amorphous Al2O3 with 7.2×10¹⁴ OH/cm², reaction O-H* + Hf(NMe2)4 → O-Hf(NMe2)3* + HNMe2 (Hf(NMe2)4 = tetrakis(dimethylamido)hafnium) at a full inhibitor layer of acetic acid (bound by AcOH + OH* → C2H3O2* + H2O; 5.4 per nm²), less one molecule per cell,, 1.11 nm² cell, gas at 10 Pa | transition-state theory on r2SCAN+rVV10 (remark: not checked against measurements; from a constrained structure, not a true saddle; one patch of a glass that a learned potential made; the reference layer relaxed to a lower form; the slab has a lower form; with estimated vibrations) | log10 of net reaction events per site per second at 150 °C, disregarding competing reactions: -20.2 | log10 of net reaction events per site per second at 250 °C, disregarding competing reactions: -17.5 | log10 of net reaction events per site per second at 350 °C, disregarding competing reactions: -15.6
bare Si(100), with buckled dimers (p(2×2)), surface Si atom (bonded to 3 Si, and to Cl of the adsorbate; 0.3 Å below the adsorbate-free surface's top heavy atom) beside the adsorbed product of the step SiMe3Cl → SiMe3* + Cl*, coverage 0.85 per nm² | r2SCAN ΔSCF on r2SCAN+rVV10 geometries (remark: its lab check passed, but had no case like this; the product may have lower forms) | silicon 2p3/2 ionisation energy referred to the adsorbate-free surface's vacuum level after calibration against a single measured line: 105.06 eV | Si 2p3/2 core-level shift with respect to the substrate line: 0.81 eV | initial-state contribution to the Si 2p3/2 core-level shift relative to the substrate peak: 0.61 eV | core-hole screening contribution to the Si 2p3/2 BE shift relative to the substrate signal: 0.20 eV
amorphous indium gallium oxide (In:Ga = 2:1 in atomic ratio) with interstitial hydrogen, 180-atom sample no. 7 | HISS (remark: a learned potential made the glass; not checked against measurements) | +1/-1 charge-state transition level measured downward from the CBM (each charge at its preferred site, non-hydride configurations excluded at -1): -0.72 eV | EC − ε(+1/-1) with each charge state at its lowest-energy site: -0.72 eV
C in Fd-3m, Ru on C's site, in its lowest form at each charge | HSE06 | trap level Et − Ev (0/-): 4.93 eV | shift per unit pressure of the (0/-1) defect level measured from the valence band edge, ET − EV: 4 meV/GPa | d(EC − ET)/dp, 0/-1 level: 1 meV/GPa
gas-phase reaction NH3 + cyclo[NHSiH2NHSiH2] → NH2SiH2NHSiH2NH2, second reactant: a molecular model of a silazane ring of two Si; surface modeled: silicon nitride | ωB97X-D3(BJ) (remark: a structure keeps a stray imaginary mode) | activation entropy at 298 K and 1 bar relative to the separated reactants on the singlet surface: -149.2 J/(mol K) | ΔZPE‡ (singlet, relative to separated reactants): 2.6 kJ/mol
IGZO in P2/m, lithium-tin pair (Li_Zn–Sn_Ga), Ga and Zn ordered in rows, charge 0, atom: Li with 5 O at 1.92 to 2.47 Å, part of the defect | r²SCAN | Li Bader charge q (ground state): 0.86 e
a shorted capacitor of tetragonal (P4mm) KNbO3 (001) between SrO-ended SrVO3(001) electrodes, 17 cation planes thick, ending in NbO2, cubic perovskite SrVO3 strained to fit the film, abrupt single-domain model | spin-polarized r2SCAN+rVV10 on geometries relaxed without spin (remark: the same calculation in HSE06 missed its lab check; sensitive to the k-mesh; carriers spilled into the film in r2SCAN+rVV10, so barriers and fields reflect a pinned band edge, not the interface) | φBn at the interface where P points from the electrode into the film: -0.25 eV | n-type Schottky barrier with polarisation pointing towards the interface: -0.37 eV | hole Schottky barrier height with polarization pointing away from the interface: 2.22 eV | Schottky barrier for holes ΦBp (P toward the contact): 2.34 eV
Mg-Zr co-doped wurtzite AlN with 8.33% Mg and 8.33% Zr on the cation sites, (0001) film at +3% biaxial strain, one quasi-random Al40Mg4Zr4N48 cell, single domain | r2SCAN+rVV10 (remark: this method missed its lab check) | effective thin-film piezoelectric coefficient d33,f (substrate-clamped, along the surface normal): 12.91 pm/V
amorphous InZnO_x (In/Zn = 1/3), O atom (bonded to 1 In and 3 Zn; 3.94 Å from the defect) at an O vacancy (charge 0; the missing O was bonded to 1 In and 3 Zn; nearest metals Zn at 1.7 Å, Zn at 1.9 Å, In at 2.2 Å, Zn at 2.4 Å and Zn at 3.1 Å) | r²SCAN (remark: such values missed their lab check; a learned potential made the glass; it may ionize in a larger cell) | electric quadrupole coupling constant C_Q of the O-17 nucleus: 1.49 MHz | quadrupolar asymmetry: 0.84
rearranged form of fluorinated β-Ga2O3(010), with terminal F and bridging F, recoil ejection of F from the surface, kick along the outward normal to the F atom, which has 1 F-Ga bond to the surface and is outermost, 1.37 nm² cell at 0 K, one trajectory after a recoil of 5.731 eV | r2SCAN molecular dynamics | outward normal displacement of F at t = 7.49 fs: 0.53 angstrom | outward normal displacement of F at t = 17.21 fs: 1.06 angstrom | outward normal displacement of F at t = 31 fs: 1.58 angstrom | outward normal displacement of F at t = 48.72 fs: 2.07 angstrom | outward normal displacement of F at t = 69.72 fs: 2.52 angstrom
aqueous Sn(OH)3-OSn(OH)3 + H3PO4 reaction (Sn–O cleavage, SnO2 cluster model), 3 further explicit waters, etchant at 1 mol/L, an alternative to the lowest path found, a path on which the metal first binds the new group | PBE0-D3(BJ)/SMD//B3LYP-D4 (remark: this method missed its lab check; the metal has fewer neighbors than in many solids, so may react far more easily than its film; the metal may hold too few waters; ωB97M-V's barriers on metals are below measured ones; forms with a further bridge, which can be much lower, were left out) | ΔG‡(25 °C, largest rise from reactants or any earlier minimum): 35.9 kJ/mol
rutile TiO2, (001) film clamped to the lattice of MoO2, space group I-4 | r2SCAN+rVV10 (remark: not checked against measurements) | strain energy referenced to the fully relaxed, stress-free cell: 168.7 meV per formula unit | mean biaxial stress (negative if compressive): 10.9 GPa | in-plane biaxial strain (tensile positive): 5.76 %